Calculated properties

## KAg2 (P6_3/mmc), substitutional lanthanum on the potassium site (La_K), 1 in every 12 substituted
r2SCAN+D3(BJ)-ATM+SOC results
remark: doubtful: it includes the strain energy of another functional's geometry
substitution energy: -0.51 eV

## MgScCu2 (Fm-3m), substitutional tin on the magnesium site (Sn_Mg), 1 in every 8 substituted
DFT (r2SCAN) results
substitution energy: -0.84 eV

## rock-salt SnSe (Fm-3m), Zn substituting for Sn, 1 in 16
r2SCAN+rVV10 results
remark: doubtful: the cells may differ in a second way, such as a distortion that only some of them made, so their differences needn't come from the stated change
substitution energy: -0.01 eV

## Ti2Ni2Ag (P4/mbm), substitutional niobium on the titanium site (Nb_Ti), 1 in every 12 substituted
r2SCAN+SOC results
substitution energy: 0.68 eV

## ordered GaP0.25Sb0.75 (R3m), substitutional silicon on the antimony site (Si_Sb) (site 2 of 3), 1 in every 12 substituted
DFT-PBEsol results
substitution energy: 0.43 eV

## Cu2HgSnS2Te2 (Fmm2), substitutional gallium on the mercury site (Ga_Hg), 1 in every 4 substituted
r2SCAN+SOC results
remark: doubtful: it includes the strain energy of another functional's geometry
substitution energy: -0.43 eV

## ScAuSnS2Se (Cmcm), substitutional arsenic on the selenium site (As_Se), 1 in every 6 substituted
r2SCAN+D3(BJ)-ATM results
substitution energy: 1.45 eV

## B4PAs2Sb (Pmm2), substitutional nitrogen on the phosphorus site (N_P), 1 in every 8 substituted
PET-MAD-S 1.6 (machine-learned potential) results
substitution energy: 2.61 eV

## Sn2TiO4 (P4_2/mbc), substitutional platinum on the tin site (Pt_Sn), 1 in every 8 substituted
DFT (LDA) results
remark: doubtful: it includes the strain energy of another functional's geometry
substitution energy: 4.55 eV

## TiTaSn4 (I4/mcm), Mo substituting for Ti, 1 in 4
PET-OMat-S (machine-learned potential) results
substitution energy: 1.32 eV

## Ni5SnGe (P4/mmm), substitutional silicon on the germanium site (Si_Ge), 1 in every 4 substituted
N12 results
substitution energy: -0.72 eV

## Y2IrRh3Ge4 (C222), substitutional silicon on the germanium site (Si_Ge) (next to 1 Ge and 4 Rh), 1 in every 12 substituted
DFT-PBEsol results
substitution energy: -0.63 eV

## SrBi2ZrO6 (R3), substitutional tin on the bismuth site (Sn_Bi) (site 2 of 2), 1 in every 8 substituted
r2SCAN+D3(BJ)-ATM results
substitution energy: 0.41 eV

## trigonal Na3InCl6 (P-31c), Te substituting for Cl, 1 in 24
PET-OMat-S (machine-learned potential) results
substitution energy: 3.19 eV

## W2TiSi2C5 (R3m), substitutional indium on the silicon site (In_Si) (site 2 of 2), 1 in every 8 substituted
r2SCAN+SOC results
substitution energy: 2.11 eV

## ordered Hf0.2Ti0.8Te2 (P-3m1), substitutional selenium on the tellurium site (Se_Te) (site 5 of 5), 1 in every 30 substituted
optPBE-vdW results
remark: doubtful: it includes the strain energy of another functional's geometry
substitution energy: -0.59 eV